Simulation summary

According to r2SCAN meta-GGA, an O atom (bonded to 3 In and 1 Zn; 2.50 Å from the defect) at an O vacancy (charge +2; the missing O was bonded to 2 In and 1 Ga; nearest metals In at 2.6 Å, In at 2.6 Å, Zn at 2.8 Å, In at 2.9 Å and Ga at 3.1 Å) in amorphous InGaZnO4 (cooled at 270 K/ps) (remark: not checked against measurements; a learned potential made the glass; without the cell's charged background, about 0.2 eV higher per unit of positive charge; with the core hole its sign may differ) has an initial-state O 1s binding-energy shift (relative to its element's mean in the defect-free film) of 0.72 eV and an initial-state O 1s binding-energy shift (relative to the same atom without the defect) of 0.54 eV.